At the HSE06 level, CoPd (P4/nmm, #129) (remark: doubtful: it includes the strain energy of another functional's geometry) shows a ΔE$_f$ of -0.12 eV/atom.

Experiment gives unstrained Al4CO4 (orthorhombic) a refractive index of 1.985 (at 589 nm, least principal value). According to GW (G0W0@r2SCAN), Al$_4$CO$_4$ (Cmc2$_1$, #36) (sheared by +4.5% between the [010] and [100] axes) has an energy at which optical absorption first reaches 10 per micrometre of 6.911 eV, a reflectivity R(λ = 589 nm) of 6.782 %, a real part of the complex refractive index at 589 nm of 1.704, an extinction coefficient at 589 nm of 0.000, a real part of the complex refractive index at 193 nm of 2.043 and an extinction coefficient at 193 nm of 0.087.

At the r²SCAN level, C$_2$F$_3$N (Cmc2$_1$, #36) (at 3 GPa) shows a m$_e$* of 2.01 m0.

According to HSE06, BeAg2GeTe3S (P1) has a computed minimum direct band gap of 1.521 eV and a median of the energy distribution of optical transitions of 4.889 eV.

According to vdW-DF-cx, tetragonal CHN (at 1.5 GPa) has a lowest ω$_{opt}$(Γ) (< 0 if imaginary) of 271.5 1/cm.

At the PBEsol level, ZrGe$_2$SiO$_8$ (Cmmm, #65) shows a volume per atom of 9.8 Å3/atom.

According to PET-OMat-S (machine-learned potential), TiAg$_2$Al (P4/mmm, #123) (lattice fixed to that of TiCu$_2$Al) (remark: without LO-TO splitting) has a highest optical phonon frequency at Γ of 344 1/cm.

At the evGW0@r2SCAN level, Al$_2$PAs (Pmn2$_1$, #31) (+2.4% uniaxial deformation along [010]) shows a computed minimum direct band gap of 2.584 eV.

According to HSE06, Cs₃RbK₂BiAs (P3m1) has a volume per atom of 48.6 Å3/atom.

At the HSE06 level, Hg2Y3 (P4/mmm) (at 6 GPa) shows a computed bandgap energy of 0.00 eV.

At the PBEsol+SOC level, U3O8 (P-62m) (started as Amm2) (remark: doubtful: differences from other cells or methods may come from unequal k-meshes, smearings or other settings) shows a largest single-site spin moment (m$_{max}$) of 0.527 μB and a maximum magnitude of the site-projected orbital moment of 0.849 μB.

At the MACE-MPA-0 (machine-learned potential) level, MnIrCoGe (F$\bar{4}$3m, #216) (remark: without LO-TO splitting) shows a highest optical phonon frequency at Γ of 230 1/cm.